Computed values

| formula | symmetry | method | lattice constant a [Å] | lattice constant b [Å] | lattice constant c [Å] |
|---|---|---|---|---|---|
| ordered Cs0.5K0.5O | C2/c | r2SCAN | 7.212 | 7.386 | 6.939 |